Simulation summary

- Sr2Ir2Zn3Ga [No. 8]: DFT (r2SCAN) DOS(E_F) (with SOC) 0.51 per eV per atom
- Ga2Al2Sn [No. 139]: DFT (r2SCAN) DOS(E_F) (with SOC) 0.31 per eV per atom